* Ir(111) on MgCO3(10−14) (calcite structure): r²SCAN+rVV10 with HSE06 band edges Ec − EF at the interface 3.44 eV
* AlP(001)–Ti5Ge3 interface: r²SCAN with HSE06 band edges (remark: this method failed a lab check: a barrier's change between two contacts on one III–V crystal; this method failed a lab check: a barrier's change between two nitrides or other such compounds on Si or Ge) Ec − EF at the interface 0.66 eV, EF − Ev at the interface 1.59 eV
* InGaP2(001)–PtSn2 interface: r²SCAN with HSE06 band edges (remark: this method failed its lab check) Ec − EF at the interface 0.97 eV, EF − Ev at the interface 0.76 eV
* diamond(111)–VRh3 interface: r²SCAN with HSE06 band edges (remark: this method failed its lab check) Ec − EF at the interface 4.53 eV, EF − Ev at the interface 0.77 eV
* Si(111)–PtSn interface: r²SCAN with HSE06 band edges (remark: this method failed its lab check) Ec − EF at the interface 0.62 eV, EF − Ev at the interface 0.50 eV
* diamond(111)–ZrRu2 interface: r²SCAN with HSE06 band edges (remark: this method failed its lab check) Ec − EF at the interface 3.94 eV, EF − Ev at the interface 1.35 eV
* tetragonal W5Si3(110) deposited on orthorhombic Li2PdO2(001): r²SCAN+rVV10 with HSE06 band edges (remark: this method failed a lab check: a barrier's change between two metals on one substrate) Ec − EF at the interface 1.34 eV, EF − Ev at the interface 1.91 eV
* orthorhombic CuSe2(001) deposited on orthorhombic Ag3PS4(110): r²SCAN+rVV10 with HSE06 band edges (remark: this method failed a lab check: a barrier's change between two metals on one substrate) Ec − EF at the interface 1.79 eV, EF − Ev at the interface 0.51 eV
* 1L-SnS2 contacted by AuAl2(111): r²SCAN+rVV10 with HSE06 band edges (remark: the sheet didn't stay whole; this method failed a lab check: a barrier's change between two contacts, against spectra) Ec − EF at the interface 0.368 eV, EF − Ev at the interface 2.096 eV
* cubic ScAl3(110) deposited on tetragonal CuAlSe2(101): r²SCAN+rVV10 with HSE06 band edges (remark: this method failed a lab check: a barrier's change between two metals on one substrate) Ec − EF at the interface 1.09 eV, EF − Ev at the interface 1.22 eV
* hexagonal Tc(0001) deposited on rhombohedral GeTe(11-20): r²SCAN+rVV10 with HSE06 band edges (remark: this method failed a lab check: a barrier's change between two metals on one substrate) Ec − EF at the interface 0.35 eV
* Fm-3m NbN(100) on F-43m BeS(100): r²SCAN+rVV10 with HSE06 band edges (remark: this method failed a lab check: a barrier's change between two metals on one substrate) Ec − EF at the interface 1.60 eV, EF − Ev at the interface 2.48 eV
* Cd2SeTe(110)–Ho interface: r²SCAN with HSE06 band edges (remark: this method failed a lab check: a barrier's change between two contacts on one III–V crystal; this method failed a lab check: a barrier's change between two nitrides or other such compounds on Si or Ge; 4f levels left out) Ec − EF at the interface -0.27 eV, EF − Ev at the interface 1.36 eV
* 1L-GaTe contacted by Cu(111): r²SCAN+rVV10 with HSE06 band edges (remark: this method failed a lab check: a barrier's change between two contacts, against spectra) Ec − EF at the interface 0.506 eV, EF − Ev at the interface 1.616 eV
* ZnTe(001)–V2AlC interface: r²SCAN with HSE06 band edges (remark: this method failed its lab check) Ec − EF at the interface 1.17 eV, EF − Ev at the interface 0.79 eV
* tetragonal IrO2(101) deposited on hexagonal BeO(10-10): r²SCAN+rVV10 with HSE06 band edges (remark: this method failed a lab check: a barrier's change between two metals on one substrate) Ec − EF at the interface 6.57 eV, EF − Ev at the interface 3.02 eV